Calculated properties

B3LYP-D4/C-PCM predicts that the aqueous cleavage of the Si-O bond of Si(OH)3-OH by F⁻ (3 further explicit waters, etchant at 1 mol/L, associative path) (remark: this method missed its lab check) has a Gibbs free energy at 25 °C of the upper point relative to the lower point (points taken from the ωB97M-V barrier) of 81.8 kJ mol⁻¹.

B3LYP-D4/C-PCM predicts that SiF2-Si bond cleavage on model Si(100) (edge of a Si10 cage, H caps, etchant: F⁻, solvent: water) (microsolvated by 3 extra waters, 1 mol/L etchant, associative route) (remark: this method missed its lab check) has a Gibbs free energy at 25 °C of the upper point relative to the lower point (points taken from the ωB97M-V barrier) of 65.1 kJ mol⁻¹.

B3LYP-D4/C-PCM gives the aqueous cleavage of the Si-N bond of Si(NH2)3-NHBH2 (a cluster model of SiBN) by acid hydrolysis with H3O⁺ (3 further explicit waters, etchant at 1 mol/L, associative path) (remark: this method missed its lab check; probably overstates the barrier, as another protonated group would leave first; ωB97M-V's Si-N barriers are far below those from measured etch rates) a Gibbs free energy at 25 °C of the upper point relative to the lower point (points taken from the ωB97M-V barrier) of 116.9 kJ mol⁻¹.

B3LYP-D4/C-PCM gives the aqueous cleavage of the Si-N bond of SiF3-NHSi(OH)3 (a cluster model of silicon nitride) by HF (3 further explicit waters, etchant at 1 mol/L, associative path) (remark: this method missed its lab check; ωB97M-V's Si-N barriers are far below those from measured etch rates) a Gibbs free energy at 25 °C of the upper point relative to the lower point (points taken from the ωB97M-V barrier) of 29.2 kJ mol⁻¹.

B3LYP-D4/C-PCM predicts that the aqueous oxidation of the Si-H bond of Si(OSiH3)3-H (a cluster model of silicon's native oxide) by H2O2 with HF (3 additional explicit water molecules, 1 M preassociated etchant, stepwise oxidation) (remark: this method missed its lab check) has a Gibbs free energy at 25 °C of the upper point relative to the lower point (points taken from the ωB97M-V barrier) of 105.6 kJ mol⁻¹.

B3LYP-D4/C-PCM gives the aqueous cleavage of the Ge-O bond of GeH(GeH3)2-OH (a cluster model of germanium) by H2O2 (keeping its O-O bond) (microsolvated by 3 extra waters, 1 mol/L etchant, associative route) (remark: this method missed its lab check) a Gibbs free energy at 25 °C of the upper point relative to the lower point (points taken from the ωB97M-V barrier) of 94.6 kJ mol⁻¹.

B3LYP-D4/C-PCM gives the HF/H3O⁺ pathway for Si–O cleavage of the SiO_xN_y model cluster Si(NH2)3-OSiH3 in water (3 additional explicit water molecules, 1 M preassociated etchant, associative pathway) (remark: this method missed its lab check; probably overstates the barrier, as another protonated group would leave first) a Gibbs free energy at 25 °C of the upper point relative to the lower point (points taken from the ωB97M-V barrier) of 97.7 kJ mol⁻¹.

B3LYP-D4/C-PCM predicts that aqueous-phase scission of the silicon–oxygen bond in Si(OH)3-OSi(OH)3 (a molecular model for SiO2) by the H2F3⁻ ion (microsolvated by 3 extra waters, 1 mol/L etchant, associative route) (remark: this method missed its lab check) has a Gibbs free energy at 25 °C of the upper point relative to the lower point (points taken from the ωB97M-V barrier) of 57.4 kJ mol⁻¹.

B3LYP-D4/C-PCM gives the wet-etch step in which HF in water breaks the In-P bond of the InP cluster model In(OH)2(H2O)-PH2 (no further explicit waters, etchant at 1 mol/L, a path on which the metal first binds the new group) (remark: this method missed its lab check; the metal has fewer neighbors than in many solids, so may react far more easily than its film; the metal may hold too few waters; ωB97M-V's barriers on metals are below measured ones) a Gibbs free energy at 25 °C of the upper point relative to the lower point (points taken from the ωB97M-V barrier) of 98.8 kJ mol⁻¹.

B3LYP-D4/C-PCM gives Sn–N bond scission by H3PO4(aq) in the Sn(OH)3-NHSn(OH)3 cluster model of an oxidized Sn nitride surface (extra explicit waters: 3, etchant: 1 M, path: new group binds to the metal first) (remark: this method missed its lab check; rough, as its top isn't a saddle; the metal has fewer neighbors than in many solids, so may react far more easily than its film; the metal may hold too few waters; ωB97M-V's barriers on metals are below measured ones; forms with a further bridge, which can be much lower, were left out) a Gibbs free energy at 25 °C of the upper point relative to the lower point (points taken from the ωB97M-V barrier) of 66.8 kJ mol⁻¹.

B3LYP-D4/C-PCM predicts that the aqueous cleavage of the Si-C bond of Si(OH)3-C≡CH (a cluster model of a low-k film, as made or after a plasma) by HF (microsolvated by 3 extra waters, 1 mol/L etchant, associative route) (remark: this method missed its lab check) has a Gibbs free energy at 25 °C of the upper point relative to the lower point (points taken from the ωB97M-V barrier) of 108.1 kJ mol⁻¹.

B3LYP-D4/C-PCM predicts that the aqueous cleavage of the Hf-O bond of Hf(OH)3-OHf(OH)3 (a cluster model of HfO2) by H3PO4 (3 further explicit waters, etchant at 1 mol/L, a path on which the metal first binds the new group) (remark: this method missed its lab check; a lower path may exist; the metal has fewer neighbors than in many solids, so may react far more easily than its film; the metal may hold too few waters; ωB97M-V's barriers on metals are below measured ones; forms with a further bridge, which can be much lower, were left out) has a Gibbs free energy at 25 °C of the upper point relative to the lower point (points taken from the ωB97M-V barrier) of 37.4 kJ mol⁻¹.

B3LYP-D4/C-PCM gives the aqueous cleavage of the Si-O bond of Si(OSiH3)2Cl-OSiH3 (a cluster model of SiO2) by H3PO4 (3 further explicit waters, etchant at 1 mol/L, associative path) (remark: this method missed its lab check) a Gibbs free energy at 25 °C of the upper point relative to the lower point (points taken from the ωB97M-V barrier) of 77.1 kJ mol⁻¹.

B3LYP-D4/C-PCM gives the wet-etch step in which HBr in water breaks the Ga-P bond of the GaP cluster model GaCl2(H2O)-PH2 (3 extra explicit H2O, [preassociated etchant] = 1 M, via initial coordination of the entering group to the metal) (remark: this method missed its lab check; the metal has fewer neighbors than in many solids, so may react far more easily than its film; the metal may hold too few waters; ωB97M-V's barriers on metals are below measured ones) a Gibbs free energy at 25 °C of the upper point relative to the lower point (points taken from the ωB97M-V barrier) of 28.2 kJ mol⁻¹.

B3LYP-D4/C-PCM gives aqueous acid attack by H3O⁺ on cluster-modeled InN (In(OH)2(H2O)-NH2) with hydrolytic In-N bond rupture (hydrolysis reaction, 3 additional explicit waters, etchant concentration 1 mol/L) (remark: this method missed its lab check; the metal has fewer neighbors than in many solids, so may react far more easily than its film; the metal may hold too few waters; ωB97M-V's barriers on metals are below measured ones) a Gibbs free energy at 25 °C of the upper point relative to the lower point (points taken from the ωB97M-V barrier) of 56.0 kJ mol⁻¹.

B3LYP-D4/C-PCM gives the aqueous cleavage of the Si-C bond of Si(OH)3-CH2OH (a cluster model of a low-k film, as made or after a plasma) by OH⁻ (microsolvated by 3 extra waters, 1 mol/L etchant, associative route) (remark: this method missed its lab check) a Gibbs free energy at 25 °C of the upper point relative to the lower point (points taken from the ωB97M-V barrier) of 138.9 kJ mol⁻¹.

B3LYP-D4/C-PCM gives the aqueous cleavage of the Si-O bond of Si(OH)-O at a bridgehead of the cage Si(OSiH2O)3SiH (a cluster model of SiO2) by F⁻ (microsolvated by 3 extra waters, 1 mol/L etchant, associative route) (remark: this method missed its lab check) a Gibbs free energy at 25 °C of the upper point relative to the lower point (points taken from the ωB97M-V barrier) of 66.7 kJ mol⁻¹.

B3LYP-D4/C-PCM gives the aqueous cleavage of the Si-Si bond of Si(SiH3)(PH2)(OH)-SiH3 (a cluster model of silicon with phosphorus) by water (in neat water with 3 additional explicit waters, associative route) (remark: this method missed its lab check) a Gibbs free energy at 25 °C of the upper point relative to the lower point (points taken from the ωB97M-V barrier) of 117.5 kJ mol⁻¹.

B3LYP-D4/C-PCM predicts that the aqueous cleavage of the Hf-O bond of Hf(OH)3-OY(OH)2(H2O) (a cluster model of doped or mixed HfO2) by acid hydrolysis with H3O⁺ (hydrolysis reaction, 3 additional explicit waters, etchant concentration 1 mol/L) (remark: this method missed its lab check; the metal has fewer neighbors than in many solids, so may react far more easily than its film; the metal may hold too few waters; ωB97M-V's barriers on metals are below measured ones; forms with a further bridge, which can be much lower, were left out) has a Gibbs free energy at 25 °C of the upper point relative to the lower point (points taken from the ωB97M-V barrier) of 45.6 kJ mol⁻¹.

B3LYP-D4/C-PCM predicts that the aqueous cleavage of the Si-N bond of Si(NH2)3-NH2 (a cluster model of silicon nitride) by water (helped by ethylenediamine) (3 further explicit waters, etchant at 1 mol/L, associative path) (remark: this method missed its lab check; ωB97M-V's Si-N barriers are far below those from measured etch rates) has a Gibbs free energy at 25 °C of the upper point relative to the lower point (points taken from the ωB97M-V barrier) of 61.7 kJ mol⁻¹.

B3LYP-D4/C-PCM predicts that the reaction of aqueous HF with Si(GeH3)2F-H (a cluster model of SiGe) that breaks the Si-H bond (microsolvated by 3 extra waters, 1 mol/L etchant, associative route) (remark: this method missed its lab check) has a Gibbs free energy at 25 °C of the upper point relative to the lower point (points taken from the ωB97M-V barrier) of 76.8 kJ mol⁻¹.

B3LYP-D4/C-PCM predicts that the aqueous-phase hydrolysis of the Ge-Si linkage by water in the Ge(OH)2F-SiH3 cluster representing SiGe (in neat water with 3 additional explicit waters, associative route) (remark: this method missed its lab check; ωB97M-V's barriers for Ge and SiGe are far above those from measured etch rates) has a Gibbs free energy at 25 °C of the upper point relative to the lower point (points taken from the ωB97M-V barrier) of 200.6 kJ mol⁻¹.

B3LYP-D4/C-PCM gives the oxidation of the Si-Si linkage in Si(SiH3)2(OH)-SiH3 (a molecular model of silicon) in aqueous media with H2O2 as the oxidant (2 extra explicit H2O, [etchant] = 1 M, multistep oxidation pathway) (remark: this method missed its lab check) a Gibbs free energy at 25 °C of the upper point relative to the lower point (points taken from the ωB97M-V barrier) of 102.4 kJ mol⁻¹.

B3LYP-D4/C-PCM predicts that the aqueous cleavage of the Ga-O bond of Ga(OH)2(H2O)-OZn(OH)(H2O)2 (a cluster model of an oxide of In, Ga, Zn or Sn, such as IGZO or ITO) by HF (3 further explicit waters, etchant at 1 mol/L, a path on which the metal first binds the new group) (remark: this method missed its lab check; the metal has fewer neighbors than in many solids, so may react far more easily than its film; the metal may hold too few waters; ωB97M-V's barriers on metals are below measured ones; forms with a further bridge, which can be much lower, were left out) has a Gibbs free energy at 25 °C of the upper point relative to the lower point (points taken from the ωB97M-V barrier) of 32.7 kJ mol⁻¹.

B3LYP-D4/C-PCM gives Si(OH)3-OGe(OH)3 + F⁻(aq) (Si–O cleavage, SiGe oxide cluster model) (microsolvated by 3 extra waters, 1 mol/L etchant, associative route) (remark: this method missed its lab check) a Gibbs free energy at 25 °C of the upper point relative to the lower point (points taken from the ωB97M-V barrier) of 52.2 kJ mol⁻¹.

B3LYP-D4/C-PCM gives the aqueous cleavage of the Si-Si bond of SiH3-SiH3 (a cluster model of silicon) by water (3 further explicit waters, in pure water, direct path with no adduct) (remark: this method missed its lab check) a Gibbs free energy at 25 °C of the upper point relative to the lower point (points taken from the ωB97M-V barrier) of 146.6 kJ mol⁻¹.

B3LYP-D4/C-PCM gives the aqueous cleavage of the Ge-O bond of Ge(OH)3-OH by HF2⁻ (3 further explicit waters, etchant at 1 mol/L, associative path) (remark: this method missed its lab check) a Gibbs free energy at 25 °C of the upper point relative to the lower point (points taken from the ωB97M-V barrier) of 26.4 kJ mol⁻¹.

B3LYP-D4/C-PCM gives the splitting of the Ge–H bond in Ge(GeH3)2F–H (a cluster mimicking Ge) on reaction with HF under aqueous conditions (microsolvated by 3 extra waters, 1 mol/L etchant, associative route) (remark: this method missed its lab check; ωB97M-V's barriers for Ge and SiGe are far above those from measured etch rates) a Gibbs free energy at 25 °C of the upper point relative to the lower point (points taken from the ωB97M-V barrier) of 122.7 kJ mol⁻¹.

B3LYP-D4/C-PCM gives the oxidative reaction of CH3C(O)OOH with the Si–Si linkage of the silicon model cluster SiH2(OH)–SiH2F in aqueous medium (3 extra explicit H2O, [etchant] = 1 M, multistep oxidation pathway) (remark: this method missed its lab check) a Gibbs free energy at 25 °C of the upper point relative to the lower point (points taken from the ωB97M-V barrier) of 49.1 kJ mol⁻¹.

B3LYP-D4/C-PCM gives Ga–O bond cleavage in Ga(OH)2(H2O)-OGa(OH)2(H2O) (a cluster model of Ga2O3) by H2O2 in aqueous solution with the reagent's O–O bond left intact (extra explicit waters: 3, etchant: 1 M, path: new group binds to the metal first) (remark: this method missed its lab check; the metal has fewer neighbors than in many solids, so may react far more easily than its film; the metal may hold too few waters; ωB97M-V's barriers on metals are below measured ones; forms with a further bridge, which can be much lower, were left out) a Gibbs free energy at 25 °C of the upper point relative to the lower point (points taken from the ωB97M-V barrier) of 42.6 kJ mol⁻¹.

B3LYP-D4/C-PCM gives the aqueous-phase hydrolysis of the Si-Ge linkage by water in the SiH(GeH3)(OH)-GeH3 cluster representing SiGe (adduct-free direct route in pure H₂O, 3 explicit waters in addition to the reactants) (remark: this method missed its lab check; ωB97M-V's barriers for Ge and SiGe are far above those from measured etch rates) a Gibbs free energy at 25 °C of the upper point relative to the lower point (points taken from the ωB97M-V barrier) of 92.6 kJ mol⁻¹.

B3LYP-D4/C-PCM predicts that the aqueous cleavage of the Si-N bond of Si(NH2)F2-N(SiH3)2 (a cluster model of silicon nitride) by OH⁻ (3 further explicit waters, etchant at 1 mol/L, associative path) (remark: this method missed its lab check; ωB97M-V's Si-N barriers are far below those from measured etch rates) has a Gibbs free energy at 25 °C of the upper point relative to the lower point (points taken from the ωB97M-V barrier) of 57.5 kJ mol⁻¹.